Calculated properties

DLPNO-CCSD(T)/CBS//B3LYP-D4 plus ωB97M-V/SMD solvation predicts that Si–Si bond cleavage by water in the Si cluster model Si(OH)₃-SiH₂F in the aqueous phase (microsolvated by 3 additional waters, in pure water, associative channel) (remark: this method missed its lab check) has a ΔG of the product complex vs. separated reactants (25 °C) of -104.2 kJ mol⁻¹. r2SCAN-D4/SMD//B3LYP-D4 gives the breaking of the germanium-germanium bond in Ge(OH)₂F-GeH₃ (a molecular model of germanium) by the HF₂⁻ ion in water (associative pathway, 3 additional explicit waters, etchant concentration 1 mol/L) (remark: this method missed its lab check) a ΔG of the product complex vs. separated reactants (25 °C) of -10.4 kJ mol⁻¹. PBE0-D3(BJ)/SMD//B3LYP-D4 gives Si–Si scission by aqueous N(CH₃)₄⁺/OH⁻ in SiH(SiH₃)(OH)-SiH₃ (Si cluster model) (3 additional explicit water molecules, 1 M preassociated etchant, associative pathway) (remark: this method missed its lab check) a ΔG of the product complex vs. separated reactants (25 °C) of -87.9 kJ mol⁻¹. ωB97M-V/C-PCM//B3LYP-D4 predicts that the aqueous cleavage of the Si-O bond of SiF-O at a corner of the prism Si6O9, on the edge between its two triangles, whose other corners bear H (a cluster model of SiO2) by F⁻ (associative pathway, 3 additional explicit waters, etchant concentration 1 mol/L) (remark: this method missed its lab check) has a ΔG of the product complex vs. separated reactants (25 °C) of -10.4 kJ mol⁻¹.